First-principles data

Y4Ge2Br3Cl [Cm] by r2SCAN+D3(BJ) => average nearest-neighbor distance around Cl (CN = 3) 2.818 angstrom, average nearest-neighbor distance around Br (CN = 3) 2.949 angstrom
Ag2HfBr4Cl2 [C2/m] by HSE06+D3 => average nearest-neighbor distance around Cl (CN = 3) 2.740 angstrom, average nearest-neighbor distance around Br (CN = 3) 2.778 angstrom
Sr4BrCl3I4 [P1] by rVV10 => average nearest-neighbor distance around Cl (CN = 3) 2.905 angstrom
Sb2Se2BrCl [Cm] by r2SCAN+D3(BJ) => average nearest-neighbor distance around Cl (CN = 3) 2.884 angstrom, average nearest-neighbor distance around Br (CN = 3) 3.011 angstrom